First-principles data

* monoclinic CsFeSbCl6 in No. 5: r²SCAN+U+rVV10 formation energy -1.35 eV/atom
* hexagonal yttrium vanadium tin germanide YV6Sn4Ge2 in No. 191: r²SCAN formation energy -0.37 eV/atom
* tetragonal Zr-Nb-Ir compound ZrNbIr6 in No. 123: r²SCAN formation energy -0.75 eV/atom
* Ba3Au2Bi2 in C2/m: r²SCAN+rVV10 formation energy -0.92 eV/atom
* Tl2TeSe2 in C2/c: r²SCAN+rVV10 formation energy -0.25 eV/atom
* rhombohedral Ti-Pd-Cu compound Ti2Pd3Cu3 in No. 155: r²SCAN formation energy -0.39 eV/atom
* monoclinic hafnium iridium bismuth antimonide Hf2Ir2BiSb in No. 6: r²SCAN formation energy -0.87 eV/atom
* tetragonal Ta-Ag-Al compound TaAgAl2 in No. 123: r²SCAN formation energy -0.16 eV/atom